DFT results

Calculations on rock-salt LiI with r2SCAN+rVV10 yield a mass density of 4.17 g cm⁻³, a signed distance to the hull of all other phases (positive above) of -940 meV/atom and a cohesion energy of 2.89 eV/atom. Experiment gives it a density of 4.06 g/cm³ (298 K) and a cohesive energy of 536.62 kJ/mol (standard enthalpy of atomisation at 298 K).

Calculations on LiMg14InSeS15 (P2/m) with HSE yield a mass density of 2.97 g cm⁻³.

Calculations on ordered CaTe0.5Se0.5 (P-6m2) with r2SCAN+rVV10 yield a mass density of 4.09 g cm⁻³ and a cohesion energy of 4.45 eV/atom.

Calculations on Ba3GaSe5 (C2/m) with r2SCAN+rVV10 yield a mass density of 5.23 g cm⁻³, a signed distance to the hull of all other phases (positive above) of 63 meV/atom and a cohesion energy of 4.36 eV/atom.

Calculations on Ta2S (P4/nmm) with r2SCAN+D4 yield a mass density of 12.78 g cm⁻³, a signed distance to the hull of all other phases (positive above) of 55 meV/atom and a DOS(E_F) of 0.63 per eV per atom.

Calculations on Ba24InSb7(BO3)8 (P-3m1) with r²SCAN yield a mass density of 4.92 g cm⁻³, a signed distance to the hull of all other phases (positive above) of 11 meV/atom and a cohesion energy of 5.41 eV/atom.

With DFT-LDA, we obtain for ordered Cs0.5Li0.5BC7 (Pmmm) a mass density of 2.64 g cm⁻³, a signed distance to the hull of all other phases (positive above) of 32 meV/atom and a DOS(E_F) of 0.03 per eV per atom.

Calculations on Fe2AlN3 (P3m1) with r2SCAN+rVV10 yield a mass density of 4.64 g cm⁻³, a signed distance to the hull of all other phases (positive above) of 46 meV/atom and a cohesion energy of 5.30 eV/atom.